Computed values

Formula, Space group, Theory, Remark, ΔE_mix vs. Pnma LaScO3 and Pnma LaYO3 [meV per atom]
La4Y3ScO12, P-1, HSE, doubtful: it includes the strain energy of another functional's geometry, 10.16